DFT results

| crystal | system | functional | remark | result |
|---|---|---|---|---|
| Cu2O(100) with 5.6 bridging OH per nm² (a model of copper's native oxide) versus amorphous SiO2 with 4.1 OH per nm² | initial uptake of tricarbonyl(trimethylenemethane)ruthenium after the inhibitor acetylacetone (enol) (100 Pa; a layer with a one-molecule gap in each cell wherever it stays), precursor at 10 Pa | transition-state theory on optB88-vdW//r²SCAN+rVV10 (no better than guessing on published processes) | r2SCAN+rVV10 missed its lab check on sticking probabilities; first steps on ideal surfaces, not a film's selectivity; one patch of a glass that a learned potential made; the limits are for a further step that takes 1 s or no time; the reference surface relaxed to a lower form; the slab has a lower form; this approach missed its lab check on selectivity; uptake on oxidised Cu is rough | lower bound on log10 of the oxidized Cu:SiO2 uptake-rate ratio at 150 °C -11.6; lower bound on log10 of the oxidized Cu:SiO2 uptake-rate ratio at 250 °C -10.3; lower bound on log10 of the oxidized Cu:SiO2 uptake-rate ratio at 350 °C -8.6; upper limit of the common logarithm of the ratio of the uptake rate on oxidized copper to that on SiO2 at 150 °C -7.1; upper limit of the common logarithm of the ratio of the uptake rate on oxidized copper to that on SiO2 at 250 °C -3.5; upper limit of the common logarithm of the ratio of the uptake rate on oxidized copper to that on SiO2 at 350 °C -0.7 |
| amorphous InGaZnO4 generated with a cooling rate of 3 K/ps | Zn atom (bonded to 4 O; to 5 O without the defect; 3.26 Å from the defect) at interstitial H (charge -1; as H on metal; nearest metals Zn at 1.7 Å, Ga at 1.8 Å, Ga at 3.0 Å, Zn at 3.3 Å and Ga at 3.3 Å) | HSE06 on r²SCAN geometries | such values missed their lab check; a learned potential made the glass; usually not the lowest form at this charge; includes a lasting rearrangement of the glass | QCC C_Q for Zn-67 21.8 MHz |
| CCC adsorbed on Al/Sc-terminated Al3Sc(111) | - | optB88-vdW//rev-vdW-DF2 | the same calculation in rev-vdW-DF2 missed its lab check | formation energy referenced to gas-phase CH4 and H2 4.82 eV |
| isolated Hf atom on defective free-standing ML 1H-WS2 (one V_S, upper S sublayer) | - | r²SCAN+rVV10 | this method missed its lab check | adsorption energy at the most stable site, relative to the isolated atom (positive = bound) 6.40 eV; transition-state energy relative to the isolated atom, for passage through the sheet -0.02 eV; energy change on moving one Hf atom from the bulk to its most stable site 0.28 eV; transition-state energy of through-layer migration, bulk hafnium as reference 6.67 eV; most favourable site energy, adatom on the perfect sheet taken as zero -4.24 eV; transition-state energy of through-layer migration, adatom on the pristine layer as reference 2.15 eV |